Simulation summary

- GeSi<sub>9</sub> (R3m): revPBE (remark: doubtful: it includes the strain energy of another functional's geometry) formation energy from the elements 0.02 eV/atom
- Zn3CdSe4 (I-42m): PBE+D3(BJ) formation energy from the elements -0.45 eV/atom
- Sn<sub>3</sub>C<sub>5</sub> (P-43m): DFT (r2SCAN) (remark: doubtful: it includes the strain energy of another functional's geometry) formation energy from the elements 1.16 eV/atom
- YScGaAl<sub>3</sub>N<sub>6</sub> (C2): r2SCAN+rVV10 formation energy from the elements -1.37 eV/atom
- Na<sub>4</sub>MnNiCl<sub>8</sub> (P2/m): DFT (PBE) formation energy from the elements -1.41 eV/atom
- chalcopyrite beryllium silicon nitride (I-42d): DFT (PBE) formation energy from the elements -1.15 eV/atom
- Cd<sub>2</sub>P<sub>3</sub> (C2/m): PBE+D3 (remark: doubtful: it includes the strain energy of another functional's geometry) formation energy from the elements 0.06 eV/atom
- PdNiGe (P4/nmm): MACE-MPA-0 (machine-learned potential) formation energy from the elements -0.46 eV/atom